First-principles data

| Compound | System | Theory | Remark | Result |
|---|---|---|---|---|
| H substituted for one Mo atom 2.3 Å beneath the Mo/Si-terminated tetragonal MoSi2(110) surface | H sits at the side of the vacancy, whose formation is included | rev-vdW-DF2 | - | height of the hydrogen atom over the uppermost atoms of the pristine surface -1.38 Å; deviation of the hydrogen atom from the regular lattice position 1.42 Å; d_min(H–Mo) 1.75 Å; d_min(H–Si) 1.89 Å; Bader charge on H -0.33 e; largest host-lattice atomic displacement u_max 0.17 Å |
| amorphous In-Ga-Zn oxide (In:Ga:Zn = 2:1:3) | O atom (bonded to 2 In, 1 Ga and 1 Zn; 2.86 Å from the defect) at interstitial H (charge +1; as a hydroxyl; nearest metals Zn at 2.4 Å, Ga at 2.4 Å, In at 2.4 Å, Zn at 2.6 Å and In at 2.7 Å) | r²SCAN | such values missed their lab check; a learned potential made the glass; includes a lasting rearrangement of the glass | C_Q(¹⁷O) 3.39 MHz; EFG asymmetry parameter η 0.31 |
| amorphous In-Zn mixed oxide with a molar In-to-Zn ratio of 2:1 | O atom (of a hydroxyl; neighbours In at 2.13 Å (which has 6 O), In at 2.16 Å (6 O); H at 0.992 Å; 0.99 Å from the defect) at interstitial H (charge +1; as a hydroxyl; nearest metals In at 2.6 Å, In at 2.7 Å, In at 3.0 Å, In at 3.1 Å and In at 3.1 Å), 1 eV broadening, energy scale calibrated to ZnO's measured peak | r²SCAN with half a core hole | not checked against measurements; a learned potential made the glass; includes a lasting rearrangement of the glass | O K-edge absorption cross section at the 1st of 2 peaks 0.66 Mb; O K-edge XANES peak height (absolute cross section, 2nd of 2 peaks) 1.66 Mb |
| Hf0.5Zr0.5O2, tetragonal, S.G. P42/nmc, cation sites 6.25% Sc and 6.25% P | stress-free, one quasi-random Hf14Zr14Sc2P2O64 cell | r²SCAN+rVV10 | the tetragonal cell is distorted, and is tetragonal only on average | cell volume per cation 33.30 Å3 |
| amorphous Ga-Zn mixed oxide with a molar Ga-to-Zn ratio of 5:1 | Ga atom (with a share of the trapped electrons; neighbours O at 1.84, 1.89 and 1.93 Å; nearest metal Ga at 2.39 Å; 2.46 Å from the defect) at an O vacancy holding one H (charge -1; as H on metal; the missing O was bonded to 3 Ga; nearest metals Ga at 1.9 Å, Ga at 2.0 Å, Ga at 2.5 Å, Ga at 2.9 Å and Zn at 3.0 Å) | r²SCAN | a learned potential made the glass; metals trap two of the electrons; includes a lasting rearrangement of the glass | Δns in the atomic sphere relative to the same atom without the defect 0.10 |
| In-Ga-Zn oxide (amorphous, 2:1:1 metal atomic ratio) | Zn atom (bonded to 5 O at 1.93 to 2.26 Å), defect-free, quenched sample 8 | HSE06 on r²SCAN geometries | such values missed their lab check; a learned potential made the glass | ⁶⁷Zn quadrupolar coupling constant C_Q 29.9 MHz |
| HfO2, tetragonal, S.G. P42/nmc, cation sites 3.12% Ca and 3.12% W | stress-free, one quasi-random Hf30CaWO64 cell | GGA-PBEsol | not checked against measurements; the tetragonal cell is distorted, and is tetragonal only on average | ⟨ε∞⟩ 5.20 |
| amorphous HfO2 surface with an OH density of 6.7 nm⁻² | reaction O-Hf(C5H5)(NMe2)2* + H2O → O-Hf(C5H5)(NMe2)(OH)* + HNMe2 (co-reactant's ligand exchange; following O-H* + HfCp(NMe2)3 → O-Hf(C5H5)(NMe2)2* + HNMe2; the grafted Hf is bonded to one O and one OH of the surface), 1.19 nm² cell | transition-state theory on rev-vdW-DF2//r²SCAN+rVV10 | r2SCAN+rVV10 missed its lab check on barriers; a higher saddle may lie on the way; one patch of a glass that a learned potential made; the barrier may be largely the molecule's release from another site | log rate (base 10, s⁻¹ per free site) with the gas at 1 Torr as the initial state, at 100 °C 2.8; log rate (base 10, s⁻¹ per free site) with the gas at 1 Torr as the initial state, at 200 °C 2.7; log rate (base 10, s⁻¹ per free site) with the gas at 1 Torr as the initial state, at 300 °C 2.6; log rate (base 10, s⁻¹ per free site) with the gas at 1 Torr as the initial state, at 400 °C 2.6; log₁₀ of the first-order rate constant for reaction from the adsorbed state, in s⁻¹, at 100 °C 3.8; log₁₀ of the first-order rate constant for reaction from the adsorbed state, in s⁻¹, at 200 °C 5.7 |